Computed values

HSE12 predicts that the (10-11) surface of Ta12Cr in R-3m (9.2 Å film) has a calculated band gap of 0.00 eV.